According to r²SCAN, hcp Co (space group P63/mmc) has a total magnetic moment per atom of 1.75 Bohr magnetons per atom. Measurements on Co (P63/mmc) find a saturation moment per atom of 1.7 μB (hcp).

According to r²SCAN, BaZn2P2 (space group I4/mmm) has a total magnetic moment per atom of 0.00 Bohr magnetons per atom.

According to r2SCAN+rVV10, Cu4Zr3Te6 (space group C2/m) has a total magnetic moment per atom of 0.00 Bohr magnetons per atom.

At the HSE06 level, Ge2SiS6 (space group Ibam) shows a total magnetic moment per atom of 0.00 Bohr magnetons per atom.

According to r²SCAN, Sr6Ag3Te8 (space group R-3m) has a total magnetic moment per atom of 0.00 Bohr magnetons per atom.

According to PBEsol, ω-Ti has a total magnetic moment per atom of 0.00 Bohr magnetons per atom.

According to r²SCAN, TiPd2 (space group I4/mmm) has a total magnetic moment per atom of 0.00 Bohr magnetons per atom.

According to r2SCAN+rVV10, RbLa2O2 (space group I4/mmm) (remark: the magnetic order is undecided) has a total magnetic moment per atom of 0.20 Bohr magnetons per atom.

At the r²SCAN level, Li6Zr2O7 (space group C2/c) shows a total magnetic moment per atom of 0.00 Bohr magnetons per atom.

According to r²SCAN, Ca4TiGe3O12 (space group R-3) has a total magnetic moment per atom of 0.00 Bohr magnetons per atom.

At the r²SCAN level, Hf3TiO2(AsO4)4 (space group Cm) shows a total magnetic moment per atom of 0.00 Bohr magnetons per atom.

According to r²SCAN, MgSi10B2O24 (space group Cm) has a total magnetic moment per atom of 0.00 Bohr magnetons per atom.

At the r²SCAN level, BiScTiO6 (space group I4) shows a total magnetic moment per atom of 0.00 Bohr magnetons per atom.

According to r²SCAN, Pb2VO4 (space group P42/mbc) has a total magnetic moment per atom of 0.14 Bohr magnetons per atom.

At the r2SCAN+rVV10 level, orthorhombic LaGaO3 (space group Pnma) shows a total magnetic moment per atom of 0.00 Bohr magnetons per atom.

According to r²SCAN, Rb2PdGeO4 (space group P42/m) has a total magnetic moment per atom of 0.00 Bohr magnetons per atom.